Simulation summary

According to DD-PBE0 on HSE06 geometries, a complex of O at an interstitial site and a substitutional N atom (O(i)–N(Si)) in diamond cubic silicon [No. 227] (charge 0, spin 1/2, about C1 symmetry, nucleus: Si with 3 Si at 2.32 to 2.33 Å, with the most spin) has an integrated spin magnetization in the atom's Voronoi volume of 0.524 electrons.
At the DD-PBE0 on HSE06 geometries level, Ru at the Hf position (Ru(Hf)) in monoclinic hafnium dioxide (charge -1, spin 1/2, about C1 symmetry, nucleus: Ru with 6 O at 1.99 to 2.23 Å, part of the defect and with the most spin) shows an integrated spin magnetization in the atom's Voronoi volume of 0.860 electrons.
At the PBEsol on HSE06 geometries level, C at the O position (C(O)) in alpha-quartz silicon dioxide (charge +1, spin 1/2, about C1 symmetry, nucleus: Si with 4 O at 1.59 to 1.64 Å, 4.24 Å from the atom with the most spin) (remark: this charge is never the stable one) shows an integrated spin magnetization in the atom's Voronoi volume of 0.003 electrons.
At the DD-PBE0 on HSE06 geometries level, a Ga vacancy defect (Vac(Ga)) in zinc-blende gallium(III) arsenide [No. 216] (charge 0, spin 3/2, about C3v symmetry, nucleus: Ga with 4 As at 2.45 to 2.47 Å, 2.46 Å from the atom with the most spin, mean of 3 alike) shows an integrated spin magnetization in the atom's Voronoi volume of 0.024 electrons.
According to DD-PBE0 on HSE06 geometries, a complex of a C vacancy defect and P at the Si position (Vac(C)–P(Si)) in 4H-silicon carbide (4H polytype, charge +2, spin 1/2, on the quasi-cubic site of C and the quasi-cubic site of Si, about C3v symmetry, nucleus: Si with 3 C at 1.85 to 1.86 Å, 3.25 Å from the atom with the most spin, mean of 3 alike) has an integrated spin magnetization in the atom's Voronoi volume of 0.077 electrons.
According to PBEsol on HSE06 geometries, C on N's site next to interstitial O in beta-Si3N4 [P63/m] (charge +2, spin 1/2, on the N site with 3 Si at a mean 1.73 Å, about C1 symmetry, nucleus: Si with 4 N at 1.71 to 1.94 Å, 2.79 Å from the atom with the most spin) has an integrated spin magnetization in the atom's Voronoi volume of 0.027 electrons.
According to DD-PBE0 on HSE06 geometries, a complex of F at an interstitial site and Mg at the Zn position (F(i)–Mg(Zn)) in InGaZnO4 (IGZO) [No. 10] (Ga and Zn ordered in rows, charge 0, spin 1/2, about C1 symmetry, nucleus: Ga with 5 O at 1.88 to 2.12 Å, 3.55 Å from the atom with the most spin) (remark: a lower, rearranged state exists) has an integrated spin magnetization in the atom's Voronoi volume of 0.001 electrons.
According to r2SCAN on HSE06 geometries, Ge on N's site in wurtzite AlN [P63mc] (charge +2, spin 3/2, about C3v symmetry, nucleus: Al with 4 N at 1.85 to 1.94 Å and 1 Al at 2.61 Å, 4.63 Å from the atom with the most spin, mean of 3 alike) has an integrated spin magnetization in the atom's Voronoi volume of 0.010 electrons.
According to HSE, Ni at the In position (Ni(In)) in bixbyite indium sesquioxide [No. 206] (charge 0, spin 1/2, on the In site with 6 O at a mean 2.18 Å, about Ci symmetry, nucleus: Ni with 6 O at 1.96 to 2.18 Å, part of the defect and with the most spin) has an integrated spin magnetization in the atom's Voronoi volume of 1.015 electrons, a s contribution to the site's PAW-sphere spin magnetisation of 0.008 electrons, a N_p↑ − N_p↓ in the atom's PAW sphere of 0.003 electrons and an integrated d spin density inside the atomic PAW sphere of 0.995 electrons.
According to r2SCAN on HSE06 geometries, a complex of an O vacancy defect and Cl at the O position (Vac(O)–Cl(O)) in monoclinic zirconium oxide [No. 14] (charge -2, spin 1/2, on the O site with 4 Zr at a mean 2.21 Å and the O site with 3 Zr at a mean 2.09 Å, about C1 symmetry, nucleus: Zr with 5 O at 2.13 to 2.45 Å and 1 Cl at 2.41 Å, 3.19 Å from the atom with the most spin) has an integrated spin magnetization in the atom's Voronoi volume of 0.207 electrons.
According to DD-PBE0 on HSE06 geometries, a Si vacancy defect (Vac(Si)) in zinc-blende SiGe (an ordered alloy, charge -1, spin 3/2, about Td symmetry, nucleus: Si with 4 Ge at 2.40 to 2.41 Å, 6.17 Å from the atom with the most spin, mean of 12 alike) has an integrated spin magnetization in the atom's Voronoi volume of 0.018 electrons.
According to DD-PBE0 on HSE06 geometries, P at the Si position (P(Si)) in sinoite (disilicon dinitride oxide) (charge 0, spin 1/2, about C1 symmetry, nucleus: Si with 1 O at 1.63 Å and 3 N at 1.71 to 1.72 Å, 2.98 Å from the atom with the most spin) (remark: this charge is never the stable one) has an integrated spin magnetization in the atom's Voronoi volume of 0.011 electrons.